{"formula": "Li2BaSiSSe3", "sg": "Cm", "case": "Cl substituting for Se (site 1 of 2), 1 in 12", "xc": "WC", "remark": "doubtful: it includes the strain energy of another functional's geometry", "substitution energy [eV]": 0.48}